Simulation summary

With DFT-r2SCAN, we obtain for the random-alloy phase of Hf0.75Cr0.25O2 in No. 14 a net spin magnetic moment per atom of 0.00 μB per atom and an excess volume relative to Vegard's law of 1.1 %. With r²SCAN + SOC, we obtain for Ta4FeCu in No. 124 a mL(Ta) with spins along the a direction of 0.004 μB.